Computed values

## gas-phase DEA reaction RuF₂(NH₂) + e⁻ → RuF(NH₂)⁻ + F
B2GP-PLYP-D3(BJ)//ωB97X-D3(BJ) results
remark: not checked against measurements; a ground state's spin is unsure
minimum energy thermochemically required for the reaction at 0 K: 2.31 eV

## the gas-phase dissociative electron attachment e⁻ + IrF3(OH) → IrF3⁻ + OH
CCSD(T)//ωB97X-D3(BJ) results
remark: not checked against measurements; a ground state's spin is unsure
minimum energy thermochemically required for the reaction at 0 K: 0.21 eV

## gas-phase dissociative ionization e⁻ + SnHMe3 → SnHMe2 + CH3⁺ + 2 e⁻
PBE0-D3(BJ)//ωB97X-D3(BJ) results
remark: not checked against measurements
minimum energy thermochemically required for the reaction at 0 K: 12.86 eV

## the gas-phase dissociative ionization e⁻ + GaH2F → GaHF⁺ + H + 2 e⁻
r2SCAN-D4//ωB97X-D3(BJ) results
remark: not checked against measurements
minimum energy thermochemically required for the reaction at 0 K: 11.29 eV

## gas-phase ion-pair formation e⁻ + GaMe2(OCH2CF3) → GaMe2⁺ + OCH2CF3⁻ + e⁻
r2SCAN-D4//ωB97X-D3(BJ) results
remark: not checked against measurements
minimum energy thermochemically required for the reaction at 0 K: 7.74 eV

## gas-phase dissociative electron attachment e⁻ + MoO2(OEt) → MoO2⁻ + OEt
r2SCAN-D4//ωB97X-D3(BJ) results
remark: not checked against measurements; a structure keeps a stray imaginary mode
minimum energy thermochemically required for the reaction at 0 K: 2.40 eV

## gas-phase dissociative ionization e⁻ + AsH2(SMe) → AsH(SMe) + H⁺ + 2 e⁻
CCSD(T)//ωB97X-D3(BJ) results
remark: not checked against measurements
minimum energy thermochemically required for the reaction at 0 K: 16.45 eV

## the gas-phase dissociative electron attachment e⁻ + MoCl(CO) → Mo(CO)⁻ + Cl
ωB97M-V//ωB97X-D3(BJ) results
remark: not checked against measurements; a ground state's spin is unsure; spin-contaminated
minimum energy thermochemically required for the reaction at 0 K: 4.03 eV

## gas-phase dissociative ionization e⁻ + MoCp2(NH2) → MoCp(NH2)⁺ + Cp + 2 e⁻
PBE0-D3(BJ)//ωB97X-D3(BJ) results
remark: not checked against measurements
minimum energy thermochemically required for the reaction at 0 K: 9.29 eV

## Cl⁻ formation from gaseous MoCl(CO)₅ by electron-induced ion-pair dissociation, leaving Mo(CO)₅⁺
r2SCAN-D4//ωB97X-D3(BJ) results
remark: not checked against measurements
minimum energy thermochemically required for the reaction at 0 K: 7.49 eV

## gas-phase dissociative ionization e⁻ + CF3CF=CH2 → CF3 + CH2=CF⁺ + 2 e⁻, parent molecule: 2,3,3,3-tetrafluoropropene
PBE0-D3(BJ)//ωB97X-D3(BJ) results
minimum energy thermochemically required for the reaction at 0 K: 13.22 eV

## fragmentation of an isolated Ru(OAc)₃ molecule into Ru(OAc)₂⁻ and OAc upon electron attachment
B2GP-PLYP-D3(BJ)//ωB97X-D3(BJ) results
remark: not checked against measurements
minimum energy thermochemically required for the reaction at 0 K: 2.09 eV

## gas-phase dissociative electron attachment e⁻ + GeEtCl → GeCl⁻ + C2H5
B2GP-PLYP-D3(BJ)//ωB97X-D3(BJ) results
remark: not checked against measurements
minimum energy thermochemically required for the reaction at 0 K: 1.29 eV

## electron-impact fragmentation of B₂(OH)₄ gas into the positive ion HOBB(OH)₂⁺ and the negative ion OH⁻, parent molecule: tetrahydroxydiboron
PBE0-D3(BJ)//ωB97X-D3(BJ) results
remark: not checked against measurements; a structure keeps a stray imaginary mode
minimum energy thermochemically required for the reaction at 0 K: 10.82 eV

## the gas-phase dissociative electron attachment e⁻ + CuH(dmap) → Cu(dmap) + H⁻, dmap: 1-dimethylamino-2-propoxo
r2SCAN-D4//ωB97X-D3(BJ) results
remark: not checked against measurements
minimum energy thermochemically required for the reaction at 0 K: 2.00 eV

## the gas-phase dissociative electron attachment e⁻ + GaH2(NHMe) → GaH(NHMe) + H⁻
r2SCAN-D4//ωB97X-D3(BJ) results
remark: not checked against measurements
minimum energy thermochemically required for the reaction at 0 K: 2.69 eV

## the gas-phase ion-pair formation e⁻ + MoCp(NH2) → MoCp⁺ + NH2⁻ + e⁻
PBE0-D3(BJ)//ωB97X-D3(BJ) results
remark: not checked against measurements
minimum energy thermochemically required for the reaction at 0 K: 9.42 eV

## gas-phase electron-impact dissociative ionization RhCl(OH) + e⁻ → OH⁺ + RhCl + 2e⁻
PBE0-D3(BJ)//ωB97X-D3(BJ) results
remark: not checked against measurements
minimum energy thermochemically required for the reaction at 0 K: 15.94 eV

## gas-phase dissociative ionization e⁻ + VO(OMe) → V(OMe) + O⁺ + 2 e⁻
ωB97M-V//ωB97X-D3(BJ) results
remark: not checked against measurements
minimum energy thermochemically required for the reaction at 0 K: 20.15 eV

## gas-phase dissociative electron attachment e⁻ + WO2(OMe)2 → WO(OMe)2 + O⁻
ωB97M-V//ωB97X-D3(BJ) results
remark: not checked against measurements
minimum energy thermochemically required for the reaction at 0 K: 5.29 eV

## fragmentation of an isolated SnCl₃(OSiH₃) molecule into SnCl₃⁻ and SiH₃O upon electron attachment
ωB97M-V//ωB97X-D3(BJ) results
remark: not checked against measurements
minimum energy thermochemically required for the reaction at 0 K: -0.32 eV

## dissociative electron ionisation of an isolated IrCl(PF₃) molecule giving neutral Ir(PF₃), Cl⁺ and 2 outgoing electrons
ωB97M-V//ωB97X-D3(BJ) results
remark: not checked against measurements
minimum energy thermochemically required for the reaction at 0 K: 16.43 eV

## gas-phase dissociative ionization e⁻ + TeCl(OEt) → TeCl + OEt⁺ (rearranged) + 2 e⁻
ωB97M-V//ωB97X-D3(BJ) results
remark: not checked against measurements
minimum energy thermochemically required for the reaction at 0 K: 8.42 eV

## gas-phase ion-pair formation e⁻ + GeMe3(OAc) → GeMe3⁺ + OAc⁻ + e⁻
B2GP-PLYP-D3(BJ)//ωB97X-D3(BJ) results
remark: not checked against measurements
minimum energy thermochemically required for the reaction at 0 K: 7.56 eV

## gas-phase dissociative ionization e⁻ + iBu → Me2C=CH2⁺ + H + 2 e⁻, parent molecule: isobutyl radical
CCSD(T)//ωB97X-D3(BJ) results
remark: not checked against measurements
minimum energy thermochemically required for the reaction at 0 K: 10.45 eV

## the gas-phase ion-pair formation e⁻ + RuI(CO) → Ru(CO)⁺ + I⁻ + e⁻
r2SCAN-D4//ωB97X-D3(BJ) results
remark: not checked against measurements; a ground state's spin is unsure
minimum energy thermochemically required for the reaction at 0 K: 7.27 eV

## gas-phase dissociative electron attachment e⁻ + GeHMe2 → GeMe2⁻ + H
r2SCAN-D4//ωB97X-D3(BJ) results
remark: not checked against measurements
minimum energy thermochemically required for the reaction at 0 K: 1.74 eV

## the gas-phase dissociative electron attachment e⁻ + dmae → (CH3)2NCH2CHO + H⁻, parent molecule: 2-dimethylaminoethoxyl radical
r2SCAN-D4//ωB97X-D3(BJ) results
remark: not checked against measurements
minimum energy thermochemically required for the reaction at 0 K: 0.44 eV

## gas-phase dissociative ionization e⁻ + Si(nPr)(OMe) → Si(nPr) + OCH3⁺ (rearranged) + 2 e⁻
B2GP-PLYP-D3(BJ)//ωB97X-D3(BJ) results
remark: not checked against measurements
minimum energy thermochemically required for the reaction at 0 K: 11.84 eV

## gas-phase dissociative ionization e⁻ + BHMe2 → BMe2 + H⁺ + 2 e⁻
PBE0-D3(BJ)//ωB97X-D3(BJ) results
remark: not checked against measurements
minimum energy thermochemically required for the reaction at 0 K: 17.86 eV

## the gas-phase ion-pair formation e⁻ + SiH2(SiMe3) → SiH2⁻ + SiMe3⁺ + e⁻
ωB97M-V//ωB97X-D3(BJ) results
remark: not checked against measurements
minimum energy thermochemically required for the reaction at 0 K: 7.52 eV

## the gas-phase dissociative electron attachment e⁻ + FeOF → FeO⁻ + F
r2SCAN-D4//ωB97X-D3(BJ) results
remark: not checked against measurements; a ground state's spin is unsure
minimum energy thermochemically required for the reaction at 0 K: 3.64 eV